formula; system; method; remark; result
bare α-Al2O3(0001); ordered monolayer of the carboxylic acid C7H5F9O2 (R-COOH → RCOO* + H*, R = 1H,1H,2H,2H-perfluorohexyl, H* on a surface anion); rev-vdW-DF2; "this kind of calculation missed its lab check; at one density or more, includes a rearrangement of the surface; at one density or more, a surface atom has sunk, which raises the work function, and another form may be as low"; coverage Γ of lowest E per molecule (tested at 2.04, 2.56 and 3.41) 2.04 molecules/nm²
unfunctionalized MgO(100); ordered monolayer of the amine C8H19N (R-NH2 → RNH2*, R = octyl); r²SCAN+rVV10 on rev-vdW-DF2 geometries; this kind of calculation missed its lab check; coverage Γ of lowest E per molecule (tested at 3.25, 3.79 and 4.55) 4.55 molecules/nm²